Calculated properties

Substitutional Ni on the Pd site in 1T-PdSe2 (substitution level 1/9) was studied in PET-OMat-S (machine-learned potential) (remark: doubtful: it includes the strain energy of another functional's geometry), where its substitutional energy equals 0.11 eV.

ordered SnGe0.5Si1.5C (Pm, No. 6) was studied in r²SCAN, where its calculated band gap E_g equals 0.00 eV.

the CaZnIn4(110) surface (Cmcm, No. 63) (4.3 Å thin film) was studied in HISS, where its calculated band gap E_g equals 0.00 eV.

Within optB88-vdW, KFeAgF6 (C2, No. 5) is found to have a largest local spin magnetic moment μ_spin of 4.013 μB.

Ni2Pd4AgBi (P4/mmm, No. 123) was studied in PET-OMat-S (machine-learned potential), where its mean atomic volume equals 15.6 Å^3/atom.

Within HSE06+D3(BJ), substitutional Zn on the Nb site (site 1 of 2) in NbSe2 (P63/mmc, No. 194) (substitution level 1/12) (remark: doubtful: it includes the strain energy of another functional's geometry) is found to have a substitutional energy of 2.80 eV.

Within r2SCAN+rVV10, VCo3 (Pm-3m) is found to have an electronic DOS in a window of about ±0.4 eV centered on the Fermi energy of 0.801 states/eV per atom.

Within r²SCAN, the Mg3YCu3(0001) surface (P63/m, No. 176) (8.7 Å thin film) is found to have a work function of 3.68 eV.

A neutral Sb vacancy in SbP (P-1, No. 2) (36-atom host supercell) was studied in r2SCAN+D3(BJ) (remark: doubtful: the cells may differ in a second way, such as a distortion that only some of them made, so their differences needn't come from the stated change), where its electronic DOS in a window of about ±0.4 eV centered on the Fermi energy equals 0.141 states/eV per atom.

Sr2Zn2BiAsF2 (Imma, No. 74) was studied in PBEsol (remark: doubtful: the gap is so narrow that the bands may be inverted), where its CBM effective mass equals 0.19 m_e.

A free-standing 2D crystal of Mo4ReS9Te (Cm, No. 8) (1 monolayer) was studied in LDA (remark: doubtful), where its work function equals 4.04 eV.

Substitutional Co on the Ni site in NiAl2O4 spinel (25% Co doping) was studied in HSE06, where its total spin moment per cell equals 9 μB and its largest local spin magnetic moment μ_spin equals 2.696 μB.